formula  symmetry  case  functional  remark  result
Nb on Mo's site in amorphous Mo2C  -  mean over sites  RPBE on r2SCAN geometries  not checked against measurements; a learned potential made the glass  substitution energy (against bulk Nb and bulk Mo) -0.40 eV
the aqueous cleavage of the Si-N bond of Si(NH2)2(OH)-NHSiH3 (a cluster model of silicon nitride) by H3PO4  -  1 further explicit water, etchant at 1 mol/L, associative path  PBE0-D3(BJ)/SMD//B3LYP-D4  this method missed its lab check; the vibrations don't confirm a saddle  Gibbs energy of the first transition state relative to the separated reactants (Si-O forms and H transfer, 25 °C) -3.0 kJ/mol
tantalum disilicide (TaSi2)  P6222  O bound to the Ta vacancy, Ta vacancy creation plus O insertion beside 3 Si, chemical potentials set by O2 gas and pure tantalum  r2SCAN+rVV10 on rescaled r2SCAN geometries  not checked against measurements  solution energy (without zero-point energy) 1.48 eV; solution energy (with zero-point energy from r2SCAN) 1.51 eV
P21/c monoclinic phase of ZrO2 with La dopants at 6.25% of cation sites and charge-neutralizing O vacancies at 1.56% of sites  -  Zr30La2O63 SQS supercell, one configuration, matched to the polar phase's (111) plane at +2% biaxial strain, own lowest-energy orientation  r2SCAN+rVV10  not checked against measurements  energy relative to the polar Pca21 film -2.1 meV per formula unit